{"formula": "bare m-HfO2(-111) surface", "case": "ligand transfer O* + TiF4 → O-TiF3* + F*, which hands F to a top Hf atom (originally bonded to 6 O), A = 1.31 nm² per surface cell", "xc": "r2SCAN+rVV10", "Bader charge of the reacting Hf atom at the transition state [e]": 2.77, "Bader charge of the reacting O atom at the transition state [e]": -1.19, "Bader charge of the reacting Ti atom at the transition state [e]": 2.40, "Bader charge of the reacting F atom at the transition state [e]": -0.74}
{"formula": "α-cristobalite SiO2(101) surface with a single-silanol density of 4.9 nm⁻²", "case": "reaction O-Hf(C5H5)(NMe2)2* + H2O + H2O → O-Hf(C5H5)(NMe2)(OH)* + HNMe2 + H2O (co-reactant's ligand exchange; following O-H* + HfCp(NMe2)3 → O-Hf(C5H5)(NMe2)2* + HNMe2; the grafted Hf is bonded to one O of the surface), lateral cell area of 1.63 nm²", "xc": "r2SCAN+rVV10", "Bader charge of the reacting Hf atom at the transition state [e]": 2.50, "Bader charge of the reacting N atom at the transition state [e]": -1.22}
{"formula": "β-Si3N4(0001), surface coverage 6.0 NH2 nm⁻² and 6.0 NH nm⁻²", "case": "reaction N-Hf(NH2)(NEtMe)2* + NH3 → N-Hf(NH2)2(NEtMe)* + HNEtMe (co-reactant's ligand exchange; following N-H* + Hf(NEtMe)4 → N-Hf(NEtMe)3* + HNEtMe and then N-Hf(NEtMe)3* + NH3 → N-Hf(NH2)(NEtMe)2* + HNEtMe; the grafted Hf is bonded to one NH and one NH2 of the surface), lateral cell area of 1.50 nm²", "xc": "r2SCAN+rVV10", "Bader charge of the reacting Hf atom at the transition state [e]": 2.51, "Bader charge of the reacting H atom at the transition state [e]": 0.48}